Computed values

Calculations on O3 adsorbed on bare GaSb(110) (coverage 0.63 per nm², intact) with r2SCAN+rVV10 (remark: at best metastable, as a reacted form is lower in r2SCAN+rVV10; a bond of the surface opens) yield a shortest bond from adsorbate O to surface Ga of 1.92 angstrom and a maximum change in O–O bond length upon adsorption of 0.235 angstrom.